Simulation summary

Formula; Symmetry; System; Theory; Result
Cr2SiMoC4; #156; on the lattice of Ti2SiMoC4; mBEEF; "electronic DOS in a window of about ±0.2 eV centered on the Fermi energy 0.311 states/eV per atom; electron spin polarization in an energy window around E_F 7.46 %; maximum local spin moment 2.633 μ_B"
TaMo3; #225; -; r2SCAN; "electronic DOS in a window of about ±0.2 eV centered on the Fermi energy 0.469 states/eV per atom; mean magnitude of the group velocity on the Fermi surface 7.221 10⁵ m/s"
CaTaN2; #166; -; r2SCAN; "electronic DOS in a window of about ±0.2 eV centered on the Fermi energy 0.318 states/eV per atom; mean magnitude of the group velocity on the Fermi surface 5.987 10⁵ m/s"
Cd5Cu; #123; -; TM; electronic DOS in a window of about ±0.2 eV centered on the Fermi energy 0.359 states/eV per atom